{"formula": "SrCdH₂O₂F₂", "sg": "Pm", "xc": "r2SCAN+D3(BJ)-ATM", "static dielectric constant": 8}
{"formula": "Cs₃SeO₄H", "sg": "P4̄3m", "xc": "AM05", "static dielectric constant": 8}